Computed values

PBEsol run on α-cristobalite SiO2(101) with 4.9 single silanols per nm², band of the Hf-Cl stretch of Cl bonded to Hf (mixed with the bend of OH bonded to C and Hf; one mode per cell) at the reacting site after the step O-HfCl3* + glycol → O-HfCl2(OCH2CH2OH)* + HCl (earlier: HfCl4 binds at O-H and loses Cl as HCl), 1.6 nm² cell (remark: not checked against measurements; another conformer than in r2SCAN+rVV10; the product may have lower forms; less sure, as it couples to atoms that were held; rough, from few k-points) finished: in-plane IR intensity per cell (x + y) = 38 km/mol